MoSn3S8 in R-3m, P substituting for S (next to 3 Sn), 1 in 16; PBE; a 7.492 Å; unit-cell edge length c 17.82 Å; ⟨d⟩ from the doped site to its 3 NNs 2.644 Å; per-atom volume change ΔV/V_0 0.127 %
VSe2 in P-3m1; optB88-vdW; net magnetic moment μ 0.00 μ_B/atom
Nb₃Se₈V in P3m1, no. 156, neutral missing Nb atom (site 3 of 3), 36-site supercell; PBE+D3(BJ); density of states N(E) averaged over approximately E_F ± 0.4 eV 0.645 states/eV per atom; spin polarisation near the Fermi level -6.59 %; total magnetic moment per cell 3.005 Bohr magnetons; largest single-site spin moment (m_max) 0.845 Bohr magnetons
KBiS₂ (potassium bismuth sulfide) in R3̄m, no. 166, (112̄0) face, slab thickness = 6.1 Å; PBEsol; E_vac − E_CBM 3.44 eV
CdHgSSe in R3m, no. 160, neutral interstitial Cd, 28-atom cell, μ_i = μ_i(pure element); PET-MAD-S 1.6 (machine-learned potential); formation enthalpy 1.19 eV
wurtzite FH₄N, (101̄0) face, slab thickness = 11.3 Å; r2SCAN; E_vac − E_CBM 0.70 eV
GeSi₄Sn₃ in P4̄3m, no. 215; PET-OMat-S (machine-learned potential); aggregate compressional wave velocity V_P 4.994 km s⁻¹; isotropic aggregate V_S 2.970 km s⁻¹; θ_D^el 328.9 K
BaZn2As2 in Pnma, (010) surface, 6.3 Å film; LDA; ionization energy 4.25 eV
beta-gallium(III) oxide in C2/m, no. 12, (100) face, slab thickness = 11.9 Å; PBE (remark: doubtful: it includes the strain energy of another functional's geometry); surface energy σ 0.53 J/m^2
AgAuPt₂ in C2/m, no. 12; WC; density of states N(E) averaged over approximately E_F ± 0.2 eV 0.478 states/eV per atom
wolframite-type magnesium tungstate, (001) face, slab thickness = 9.9 Å; HSE06@PBE; E_vac − E_CBM 3.35 eV
O₆PbSnSr₂ in C2/m, no. 12; SevenNet-0+D3(BJ) (machine-learned potential); heat of formation -2.11 eV/atom
GeSb2Te4 in R3m, sheet, 1 layer; LDA (remark: doubtful); E_vac − E_CBM 4.90 eV
AlN₂Sc in P3m1, no. 156; MACE-MPA-0 (machine-learned potential); heat of formation -1.50 eV/atom
wurtzite cadmium telluride, (112̄0) face, slab thickness = 6.9 Å; r2SCAN; ionization energy 5.72 eV; vs experimental value: CdTe (F-43m): ionisation energy 5.9 eV (sum of gap and electron affinity)
Bi₃SbSe₆, neutral missing Bi atom (site 2 of 3) in a sheet, 20-site supercell; LDA (remark: doubtful); work function 6.27 eV